A nitrogen-for-oxygen substitution paired with a nitrogen-for-oxygen substitution in MgO (space group Fm-3m, cubic) (charge -1, spin 1/2, about D2h symmetry, nucleus: Mg with 1 N at 2.09 Å and 5 O at 2.12 to 2.14 Å, 2.09 Å from the atom with the most spin, mean of 4 alike) was studied in hybrid DFT (HSE06) (remark: the isotropic part lacks core polarization), where its smallest-magnitude principal value of the ²⁵Mg hyperfine tensor equals 1.95 MHz, its ²⁵Mg principal hyperfine coupling constant of intermediate magnitude equals 2.20 MHz and its ²⁵Mg principal hyperfine coupling constant of largest magnitude equals 2.38 MHz.
Within hybrid DFT (HSE06), the nitrogen vacancy paired with a magnesium-for-aluminum substitution in wurtzite AlN (space group P6<sub>3</sub>mc, hexagonal) (charge -1, spin 1/2, about Cs symmetry, nucleus: Mg with 3 N at 2.03 to 2.07 Å, part of the defect, 3.0 Å from the atom with the most spin) (remark: the isotropic part lacks core polarization) is found to have a smallest-magnitude principal value of the ²⁵Mg hyperfine tensor of -0.99 MHz, a ²⁵Mg principal hyperfine coupling constant of intermediate magnitude of 1.16 MHz and a ²⁵Mg principal hyperfine coupling constant of largest magnitude of 1.39 MHz.